First-principles data

1. Co(CH3N(CH2)CH2CH2N(CH3)CH3) adsorbate on CoSi2(110) with mixed Co/Si termination: rev-vdW-DF2 nearest-neighbour Co_ads–Si_surf distance 2.35 angstrom, shortest Co-Co bond length at the adsorbate/surface interface 2.66 angstrom, nearest-neighbour C_ads–Si_surf distance 1.95 angstrom, nearest-neighbour N_ads–Co_surf distance 2.15 angstrom, largest C-N bond length inside the adsorbate 1.50 angstrom, C–C bond distance in the adsorbate 1.53 angstrom